Pt3Ti4 [R-3, #148], Mn replacing Ti (site 2 of 3), substituted fraction x = 1/16 | DFT (r2SCAN) | spin polarisation in the vicinity of the Fermi level -1.14 % | net magnetic moment of the simulation cell (spin only) 1.599 μ_B | largest local magnetic moment (spin contribution) 3.776 μ_B
Ti2Ir2NiCuAl2 [P-4m2], neutral Ti-on-Cu antisite, 32-atom cell | DFT (r2SCAN) | spin polarisation in the vicinity of the Fermi level -5.57 %
NbVO4 [Pmma, #51], neutral vacancy on the Nb sublattice, cell size N_atoms = 24 | DFT (r2SCAN) | spin polarisation in the vicinity of the Fermi level 95.75 % | net magnetic moment of the simulation cell (spin only) 3 μ_B | largest local magnetic moment (spin contribution) 0.839 μ_B
FeMnLaSi2 [I-4m2, #119], (100) facet, 4.0 Å slab | DFT (PBEsol) | spin polarisation in the vicinity of the Fermi level -21.86 % | largest local magnetic moment (spin contribution) 2.888 μ_B
Ni3In [Pm-3m], Mn substituting for In, 1 in 8 | DFT (r2SCAN) (remark: doubtful: the average over energy may be far from the value at the Fermi level itself, and can even change the other way) | spin polarisation in the vicinity of the Fermi level -45.56 %
FeNi6 [R-3], (10-11) surface, 4.1 Å film | DFT (PBEsol) (remark: doubtful) | spin polarisation in the vicinity of the Fermi level -79.02 %
PdCo4Mn [P2/m, #10], (110) facet, 4.4 Å slab | DFT (PBEsol) (remark: doubtful) | spin polarisation in the vicinity of the Fermi level -69.38 %
Fe2YGeP [I4mm, #107], neutral Fe-on-P antisite defect, cell size N_atoms = 25 | DFT (r2SCAN) (remark: doubtful) | spin polarisation in the vicinity of the Fermi level 1.19 % | net magnetic moment of the simulation cell (spin only) 6.765 μ_B | largest local magnetic moment (spin contribution) 2.485 μ_B
6R-tantalum(IV) selenide, Cr replacing Ta (site 1 of 2), substituted fraction x = 1/8 | rVV10 | spin polarisation in the vicinity of the Fermi level -3.67 % | net magnetic moment of the simulation cell (spin only) 2.61 μ_B | largest local magnetic moment (spin contribution) 2.566 μ_B
CoCr2Ge [F-43m, #216], (110) facet, 4.0 Å slab | DFT (PBEsol) (remark: doubtful: the result may have an error that comes from the set-up or the analysis) | spin polarisation in the vicinity of the Fermi level -30.91 %
Co2Cu3Al2 [R3m], (11-20) surface, 5.2 Å film | DFT (r2SCAN) (remark: doubtful) | spin polarisation in the vicinity of the Fermi level -24.01 %
Ga3Co4Mn [R-3m, #166] | DFT (r2SCAN) (remark: doubtful: the average over energy may be far from the value at the Fermi level itself, and can even change the other way) | spin polarisation in the vicinity of the Fermi level 15.08 %
VK2Br6, film with its surfaces parallel to the (111) planes, slab thickness of about 12 Å, surface indexed in the ordered cell | DFT (r2SCAN) | spin polarisation in the vicinity of the Fermi level 99.93 % | largest local magnetic moment (spin contribution) 1.165 μ_B
Mg2MnAu9 [P4/mmm], neutral Mg-on-Au antisite (site 1 of 4), 24-atom cell | DFT (PBEsol) | spin polarisation in the vicinity of the Fermi level -26.62 % | net magnetic moment of the simulation cell (spin only) 8.419 μ_B | largest local magnetic moment (spin contribution) 4.045 μ_B
B2 RuV, Ge replacing vanadium, 25% Ge substitution | DFT (r2SCAN) | spin polarisation in the vicinity of the Fermi level 71.73 % | net magnetic moment of the simulation cell (spin only) 2.691 μ_B | largest local magnetic moment (spin contribution) 1.079 μ_B
NiCo3Ti2 [R-3m, #166], Hf replacing Ti, substituted fraction x = 1/8 | DFT (PBEsol) | spin polarisation in the vicinity of the Fermi level -15.08 % | net magnetic moment of the simulation cell (spin only) 5.472 μ_B | largest local magnetic moment (spin contribution) 0.535 μ_B
In3Pd2 [P-3m1, #164], Fe replacing Pd, substituted fraction x = 1/12 | DFT (r2SCAN) | spin polarisation in the vicinity of the Fermi level -7.31 % | net magnetic moment of the simulation cell (spin only) 2.389 μ_B | largest local magnetic moment (spin contribution) 2.584 μ_B
Al5Cu2Ni2Co [P4mm, #99], (110) facet, 8.2 Å slab | r2SCAN+rVV10 (remark: doubtful) | spin polarisation in the vicinity of the Fermi level 1.94 %
NiRb3O2 [P4_2/mnm, #136], (100) facet, 6.2 Å slab | DFT (r2SCAN) (remark: doubtful) | spin polarisation in the vicinity of the Fermi level -39.18 %
V3Mn2O8 [C2/m, #12], neutral Mn-on-vanadium antisite defect (site 1 of 2), cell size N_atoms = 26 | DFT (r2SCAN) | spin polarisation in the vicinity of the Fermi level 98.70 % | net magnetic moment of the simulation cell (spin only) 28 μ_B | largest local magnetic moment (spin contribution) 4.242 μ_B
Cu3Ni4Co [P2/m, #10], neutral vacancy on the Cu sublattice (next to 2 Co, 3 Cu and 7 Ni), cell size N_atoms = 32 | hybrid DFT (HSE06) (remark: doubtful: the cells may be in different spin or electronic states, so their differences needn't come from the stated change) | spin polarisation in the vicinity of the Fermi level -6.23 % | net magnetic moment of the simulation cell (spin only) 20.71 μ_B
Cu3Ni4Pd [P2/c, #13], In replacing Pd, substituted fraction x = 1/4 | DFT (r2SCAN) (remark: doubtful: the average over energy may be far from the value at the Fermi level itself, and can even change the other way) | spin polarisation in the vicinity of the Fermi level -58.87 %
VPt2S4Te2 [C2/m], sheet, 2 layers | DFT (r2SCAN) (remark: doubtful) | spin polarisation in the vicinity of the Fermi level 68.47 %
Co2AgAl [P-6m2], (11-20) surface, 4.0 Å film | HISS (remark: doubtful) | spin polarisation in the vicinity of the Fermi level 38.79 %